formula  space group  theory  refractive index at 589 nm (across c)  refractive index at 589 nm (along c)
Rb3Hg2Br5Cl2  I4/mmm  r2SCAN+rVV10 shifted to the HSE06 gap  2.20  2.19